At the r²SCAN+rVV10 level, wurtzite Al₀.₇₅Sc₀.₂₅N doped with Zr (18.8% of cation sites), charge-compensated by cation vacancies (6.25% of cation sites) (fully relaxed, single Al₂₄Sc₁₂Zr₉N₄₈ SQS, single domain) (remark: this method missed its lab check) shows a piezoelectric coefficient d33 of 43.9 pm/V, a piezoelectric coefficient d31 of -15.2 pm/V, a piezoelectric coefficient d15 of -0.7 pm/V and an effective d33,f of a film clamped by its substrate, along c of 20.72 pm/V.

According to a collision-limit estimate on ωB97M-V//PBE0-D3(BJ), the gas-phase reaction TeHEt → TeH + Et (remark: not checked against measurements; spin-orbit coupling is treated only roughly) has a log10 of an upper bound on the high-pressure rate constant in s⁻¹ at 200 °C of -5.0, a log10 of an upper bound on the high-pressure rate constant in s⁻¹ at 300 °C of -1.0 and a log10 of an upper bound on the high-pressure rate constant in s⁻¹ at 400 °C of 1.7.